Computed values

Compound, Space group, Functional, Result, observed
In2Ga2AlAs5, Cm, SevenNet-l3i5 (machine-learned potential), Voigt–Reuss–Hill shear modulus 26.75 GPa; modulus of elasticity (Hill average) 68.99 GPa; highest zone-center phonon frequency of the computed cell 331.0 1/cm, -
zincblende cadmium telluride, -, DFT (PBEsol), Voigt–Reuss–Hill shear modulus 14.16 GPa; modulus of elasticity (Hill average) 38.14 GPa; C11 52.85 GPa; C12 35.69 GPa; C44 19.81 GPa; Poisson's ratio (Voigt–Reuss–Hill average) 0.346, "shear modulus = 14.2 GPa, Young's modulus = 35.9 GPa (ceramic, 298 K, hot pressed), C11 = 53.3 GPa (zinc blende), C12 = 36.5 GPa (single crystal, 293 K, ultrasonic), C44 = 20 GPa (single crystal), Poisson's ratio = 0.41 (zincblende)"
AlGaAs2, P4/mmm, PET-OMAD-S (machine-learned potential), "Voigt–Reuss–Hill shear modulus 26.62 GPa; modulus of elasticity (Hill average) 71.69 GPa; energy of mixing ΔE_mix (reference states: AlAs and GaAs, both in space group Fm-3m) 2.042 meV atom⁻¹", -
SnGe2N4, P21/m, PET-OMat-S+D3(BJ) (machine-learned potential), "Voigt–Reuss–Hill shear modulus 61.08 GPa; modulus of elasticity (Hill average) 161.9 GPa; highest zone-center phonon frequency of the computed cell 871.6 1/cm; energy of mixing ΔE_mix (reference states: Sn3N4 and Ge3N4, both in space group P63/m) 32.94 meV atom⁻¹; Poisson's ratio (Voigt–Reuss–Hill average) 0.325; empirically predicted hardness HV 9.224 GPa", -
Nb4AsP3, C2, PET-OMat-S (machine-learned potential), Voigt–Reuss–Hill shear modulus 99.92 GPa; modulus of elasticity (Hill average) 252.5 GPa; Poisson's ratio (Voigt–Reuss–Hill average) 0.264, -
K2AuAs, Cmcm, PET-OMAD-S+D3(BJ) (machine-learned potential), Voigt–Reuss–Hill shear modulus 15.02 GPa; modulus of elasticity (Hill average) 38.14 GPa; highest zone-center phonon frequency of the computed cell 225.0 1/cm; Poisson's ratio (Voigt–Reuss–Hill average) 0.270; polycrystalline longitudinal sound velocity 2.931 km/s; shear sound speed (polycrystalline) 1.646 km/s, -
PtNiAl3, P3m1, MACE-MPA-0 (machine-learned potential), Voigt–Reuss–Hill shear modulus 75.25 GPa; modulus of elasticity (Hill average) 192.9 GPa; C11 226.9 GPa; C12 95.38 GPa; C13 97.33 GPa; C33 304.2 GPa, -
Ga6P3Sb2As, C2, DFT (PBE), "Voigt–Reuss–Hill shear modulus 39.74 GPa; modulus of elasticity (Hill average) 97.86 GPa; highest zone-center phonon frequency of the computed cell 325.0 1/cm; energy of mixing ΔE_mix (reference states: Ga2PSb and Ga2PAs, both in space group P-4m2) 4.402 meV atom⁻¹; Poisson's ratio (Voigt–Reuss–Hill average) 0.231; empirically predicted hardness HV 6.001 GPa", -
SrHfRu2Ge2, Pmn21, PET-OMat-S (machine-learned potential), Voigt–Reuss–Hill shear modulus 41.41 GPa; modulus of elasticity (Hill average) 103.4 GPa, -
AlIn3Ga2As6, P1, PET-OMat-S (machine-learned potential), "Voigt–Reuss–Hill shear modulus 29.69 GPa; modulus of elasticity (Hill average) 75.17 GPa; highest zone-center phonon frequency of the computed cell 323.9 1/cm; energy of mixing ΔE_mix (reference states: In2GaAs3 and Al2GaAs3, both in space group Imm2) 4.812 meV atom⁻¹; Poisson's ratio (Voigt–Reuss–Hill average) 0.266; empirically predicted hardness HV 4.482 GPa", -
Mg4SnPbO8, F-43m, DFT-LDA, "Voigt–Reuss–Hill shear modulus 72.69 GPa; modulus of elasticity (Hill average) 188.0 GPa; highest zone-center phonon frequency of the computed cell 680.6 1/cm; energy of mixing ΔE_mix (reference states: Mg2PbO4 and Mg2SnO4, both in space group Fd-3m) 2.473 meV atom⁻¹; Poisson's ratio (Voigt–Reuss–Hill average) 0.293; polycrystalline longitudinal sound velocity 6.536 km/s", -
FePdPb4, I422, PET-OMat-S (machine-learned potential), Voigt–Reuss–Hill shear modulus 22.91 GPa; modulus of elasticity (Hill average) 58.23 GPa; C11 73.51 GPa; C12 16.31 GPa; C13 30.43 GPa; C33 84.72 GPa, -